Calculated properties

| crystal | symmetry | system | theory | remark | computed VBM–CBM gap [eV] | expt. |
|---|---|---|---|---|---|---|
| lanthanum lutetium oxide | P3m1, #156 | - | DFT-LDA | - | 3.97 | LaLuO3 (perovskite, Pnma): optical gap 5.6 eV |
| body-centered tetragonal zinc oxide | - | +3% biaxial strain in the (001) plane | HSE06@PBE | - | 2.42 | unstrained ZnO (hexagonal): band gap 3.44 eV (direct, at low temperature) |
| InGa5N6 | Cm, #8 | +3% biaxial strain in the (001) plane | DFT-LDA | - | 0.99 | - |
| MgCdSe2 | R3m | on the lattice of MgCdS2 | HSE06@PBE | - | 2.49 | - |
| Chevrel-phase LiMo6Se8 | R-3, #148 | -3% biaxial strain in the (0001) plane | GFN1-xTB (tight binding) | - | 0.00 | unstrained LiMo6Se8 (R-3): band gap 0 eV (a metal, no gap) |
| Ag2CuSn | Pmn21, #31 | +1.6% biaxial strain in the (100) plane | DFT (PBEsol) | - | 0.00 | - |
| Ta3Nb3Br16 | Cm | +1% biaxial strain in the (001) plane | rev-vdW-DF2 | doubtful: the gap is so narrow that the bands may be crossed or inverted | 0.06 | - |
| BiScAl2O6 | P21/c | - | DFT (PBEsol) | - | 1.81 | - |
| MoReC2S2 | P2/m, #10 | - | r²SCAN+rVV10 | - | 0.00 | - |
| LiMg2 | P63/mmc, #194 | - | WC | - | 0.00 | - |
| Ge2SeTe | R-3m, #166 | - | GW (G₀W₀@PBE) | - | 0.19 | - |
| Y2TaNbO8 | C2, #5 | -0.75% biaxial strain in the (100) plane | DFT (PBEsol) | - | 3.65 | - |